DFT results

solid Ta(iPr-famd)(NMe2)3(N3) (molecular crystal, P212121, Z = 4 (primitive cell)) was studied in rev-vdW-DF2, where its mean bond length ⟨d(Ta–N)⟩ equals 2.106 Å, its min. intermol. C-H dist. equals 2.72 Å, its min. intermol. N-H dist. equals 2.63 Å and its intermolecular d_min(C···C) equals 3.35 Å.